PBEsol gives orthorhombic Sc₄SbS₂ (space group Cmcm, No. 63) a formation enthalpy of -1.5 eV/atom.
HSE06 gives Ru4NiAl2Ge3 (space group Cm) an average DOS within approximately ±0.4 eV of the Fermi level of 0.256 states/eV per atom and a Ru₄NiGe₅–Ru₄NiAl₅ mixing energy (C2/m endmembers as reference) of -65.00 meV/atom.
HSE12s predicts that tetragonal ZrNbN (110) (space group P4/nmm, No. 129) (9.3 Å film) has an average DOS within approximately ±0.2 eV of the Fermi level of 0.425 states/eV per atom.
HSE12 gives Cs3RbMg4P4 (space group I4mm) (remark: doubtful: it includes the strain energy of another functional's geometry) a CsMgP–RbMgP mixing energy (P4/nmm endmembers as reference) of 2.631 meV/atom.
LDA predicts that monoclinic KSnFBr₂ (space group P2₁/m, No. 11) has a hole eff. mass (directional harmonic avg.) of 1.000 m_0.
PBEsol predicts that a neutral Cu vacancy (4-fold site) in CaCu2Al2 (space group I4/mmm) (30-atom cell) has an average DOS within approximately ±0.4 eV of the Fermi level of 0.477 states/eV per atom.
HSE06 gives the (100) surface of ZrIn3 (space group I4/mmm) (4.2 Å film) a calculated band gap of 0.0 eV.
AM05 gives W_Ti in ilmenite-type NiTiO₃ (1 in 8) (remark: not the ground state; doubtful: it includes the strain energy of another functional's geometry) a substitution energy of 3.2 eV.